Calculated properties

## reaction MoHCp(CO)2* → MoH(CO)2* + (Cp)* on Mo(110)
harmonic transition-state theory on r2SCAN+rVV10//rev-vdW-DF2 results
remark: the same calculation in rev-vdW-DF2 missed its lab check on barriers; a lower path, on which other bonds change too, may exist; DFT didn't follow the whole path
200 °C forward rate constant, log10(k/s⁻¹): -8.0
300 °C forward rate constant, log10(k/s⁻¹): -4.2
400 °C forward rate constant, log10(k/s⁻¹): -1.5
lg(k_rev/s⁻¹) at 300 °C, site-normalised, unit coverages: -3.7

## amorphous Al2O3 film with TiN(001) top and bottom electrodes and 5.2 × 10¹⁴ cm⁻² of extra oxygen, N atom (bonded to 5 Ti at 2.09 to 2.26 Å and 1 Al at 2.11 Å; in the electrode's outer plane) in a stack
r2SCAN meta-GGA results
remark: one small model of the interface; the stack has a lower, rebuilt form
ground-state net Bader charge on the nitrogen atom: -1.83 e

## monoclinic HfO2 (P21/c), N on O's site, in its lowest form at each charge
r2SCAN meta-GGA results
remark: not checked against measurements
ε(4+/2+) − E_v: 0.43 eV
pressure coefficient of ε(+4/+2) − E_V: -18 meV/GPa
pressure coefficient of E_C − ε(+4/+2): 23 meV/GPa

## gas-phase oxidative addition Ru(chd)(CO)2 + HCl → RuH(chd)Cl(CO)2, chd: 1,3-cyclohexadiene
transition-state theory with Eckart tunneling on ωB97M-V//ωB97X-D3(BJ) results
remark: this method missed its lab check on rates; part of the path wasn't followed, so the barrier may be higher; a lower saddle may exist; overstated, as the saddle lies below the reactants; may be far slower at low pressure
log10 k_HPL at 100 °C (k in cm³/molecule/s): -10.7
log10 k_HPL at 200 °C (k in cm³/molecule/s): -11.3
log10 k_HPL at 300 °C (k in cm³/molecule/s): -11.6
log10 k_HPL at 400 °C (k in cm³/molecule/s): -11.9

## methylated amorphous SiO2 with 2.8 Si-CH3/nm² and 1.4 OH/nm² (model of SiOCH), reaction O-H* + Ru(tmm)(CO)3 → O-Ru(CO)3(tmm·H)* (Ru(tmm)(CO)3 = tricarbonyl(trimethylenemethane)ruthenium) at a full inhibitor layer of butyltrihydroxysilane (bound by Si(nBu)(OH)3 → SiC4H11O3* + H*; 2.8 per nm²), slab cell with a surface area of 1.45 nm²
ωB97M-V//r2SCAN+rVV10 results
remark: not checked against measurements; from a constrained structure, not a true saddle; one patch of a glass that a learned potential made; the slab may have a lower form; the true top may be higher
E_TS − E(separated reactants): 1.53 eV
activation barrier from the adsorbed state: 2.20 eV
change in transition-state energy due to the inhibitor (inhibited − uninhibited, most favorable site on each): 0.90 eV

## VC (vanadium carbide) (Fm-3m), one H atom captured by the V monovacancy, H adjacent to 5 V, with C of the host shifted off the regular lattice sites
r2SCAN+rVV10 on rescaled r2SCAN geometries results
remark: not checked against measurements; run without spin, though r2SCAN would give the crystal moments; the lone vacancy reconstructs, with host C displaced off the lattice sites
E_b of interstitial H to the vacancy (no ZPE, E_b > 0 for attraction): 2.13 eV
H–vacancy binding energy (relative to interstitial H, positive for attraction, with r2SCAN ZPE correction): 2.26 eV

## free pair of neutral aluminum and cadmium atoms, lowest state found, referenced to the free atoms
scalar-relativistic PBE0 results
remark: not checked against measurements
interaction energy at a separation of 1.8 Å: 4.538 eV
interaction energy at a separation of 2 Å: 1.926 eV
interaction energy at a separation of 2.2 Å: 0.605 eV
interaction energy at a separation of 2.4 Å: -0.026 eV
interaction energy at a separation of 2.6 Å: -0.291 eV

## wurtzite aluminum nitride, lithium substitutional on aluminum adjacent to a boron substitutional on aluminum (Li_Al–B_Al), minimum-energy configuration at every charge state
HSE06 hybrid DFT results
remark: not checked against measurements
hydrostatic strain-induced shift in formation energy for charge state q = -2 at ΔV/V = -1.5%, with E_F at the valence band maximum: -133 meV
hydrostatic strain-induced shift in formation energy for charge state q = -2 at ΔV/V = +1.5%, with E_F at the valence band maximum: 116 meV
strain-induced shift in formation energy under -2% in-plane biaxial strain on (001), q = -2, E_F = E_VBM: 141 meV
strain-induced shift in formation energy under +2% in-plane biaxial strain on (001), q = -2, E_F = E_VBM: -278 meV
ΔE_form (-1% strain, uniaxial stress ∥ [100], q = -2, E_F at VBM, most stable orientation): 23 meV
ΔE_form (+1% strain, uniaxial stress ∥ [100], q = -2, E_F at VBM, most stable orientation): -73 meV